monoclinic VPt3 [P21/m], (100) facet, 9.4 Å slab | PBEsol | density of states within about 0.2 eV of the Fermi level 0.981 states/eV per atom
trigonal BaYPt2P2 [P-3m1], (11-20) facet, 10.3 Å slab | PBEsol | density of states within about 0.2 eV of the Fermi level 0.502 states/eV per atom
tetragonal Hf2TaRu [P4/mmm], (110) facet, 11.3 Å slab | r2SCAN | density of states within about 0.2 eV of the Fermi level 0.855 states/eV per atom
orthorhombic Y2FeNiGe4 [Amm2], (010) facet, 8.2 Å slab | r2SCAN | density of states within about 0.2 eV of the Fermi level 0.589 states/eV per atom